Simulation summary

Crystal  Symmetry  observed  Functional  Static dielectric constant
K2Sc2GeSe5  R3m  -  r²SCAN+rVV10  18.0
high-temperature copper cyanide  -  -  r²SCAN  4.8
Na3ScO2(N3)2  C2/m  -  r²SCAN  9.5
Ti₂Lu₂O₅Se₂  I4/mmm, tetragonal  -  r²SCAN  36.7
CdCl2-type nickelous chloride  -  -  PBE+U+D3  5.7
CrPdRbF₆  F4̄3m, cubic  -  PBE+U  7.0
ThPb₂O₄  P4/nmm, tetragonal  -  r²SCAN+rVV10  17.2
NaSi (sodium monosilicide)  P4̄3n, cubic  -  r²SCAN  13.2
chabazite-type aluminium orthophosphate  -  AlPO4 (phase not stated): static permittivity 3 (microwave dielectric ceramic)  r²SCAN+rVV10  2.7
LuRbO₂  R3̄m, rhombohedral  -  r²SCAN  14.8
NbLuRa₂O₆  Fm3̄m, cubic  -  r²SCAN  38.0
(C2H8N)2(Br2)Br2  C2/m  -  r²SCAN+rVV10  8.9
CrSrF₄  I4/mcm, tetragonal  -  PBE+U  7.1
LiScC₂O₆  R3̄, rhombohedral  -  HSE06  11.6
HfSeS  R-3m  HfSeS (CdI2 type, P-3m1): static permittivity 37 (in the basal plane, 298 K, infrared reflectance)  r²SCAN  26.6
Cs₃(OH)₃·2H₂O  Amm2, orthorhombic  -  r²SCAN+rVV10  9.8
Al2VO3(OH)3  P212121  -  PBEsol+U  11.9
ordered Rb₀.₅K₁.₅O  P4̄m2, tetragonal  -  r²SCAN  8.6
P4N4Br8  I-4  -  r²SCAN+rVV10  4.1
PN2H  P1  -  r²SCAN  4.2
CdAsO₂Cl  P1, triclinic  -  HSE06+D3  9.6
Co₂AgLiO₄  P6₃/mmc, hexagonal  -  r²SCAN+U  11.6
CuBS₂  I4̄2d, tetragonal  -  HSE06  8.0
RbPbSb  Imm2  -  r²SCAN+rVV10  21.7